1. SrLaY2Fe [P4/mmm]: r2SCAN meta-GGA plasma energy ħω_p 1.81 eV, Fermi-surface rms average of vF 2.40 ×10⁵ m/s, electrical resistivity times electron MFP 38.8 ×10⁻¹⁶ Ω m², smallest principal plasma frequency 1.29 eV, Drude plasma energy (maximum over directions) 2.02 eV, ρ0λ along the best axis 31.8 ×10⁻¹⁶ Ω m²
2. ScPtCu [Cmcm]: r2SCAN meta-GGA plasma energy ħω_p 4.63 eV, Fermi-surface rms average of vF 5.65 ×10⁵ m/s, electrical resistivity times electron MFP 14.4 ×10⁻¹⁶ Ω m², smallest principal plasma frequency 4.14 eV, Drude plasma energy (maximum over directions) 5.17 eV, ρ0λ along the best axis 11.4 ×10⁻¹⁶ Ω m²
3. BaIr4B4 [P4_2/n]: r2SCAN meta-GGA plasma energy ħω_p 2.79 eV, Fermi-surface rms average of vF 2.84 ×10⁵ m/s, electrical resistivity times electron MFP 21.3 ×10⁻¹⁶ Ω m², smallest principal plasma frequency 1.69 eV, Drude plasma energy (maximum over directions) 4.20 eV, ρ0λ along the best axis 11.3 ×10⁻¹⁶ Ω m²
4. HfAu8Zn2 [C2/m]: r2SCAN meta-GGA plasma energy ħω_p 4.45 eV, Fermi-surface rms average of vF 6.90 ×10⁵ m/s, electrical resistivity times electron MFP 18.2 ×10⁻¹⁶ Ω m², smallest principal plasma frequency 3.84 eV, Drude plasma energy (maximum over directions) 4.79 eV, ρ0λ along the best axis 15.5 ×10⁻¹⁶ Ω m²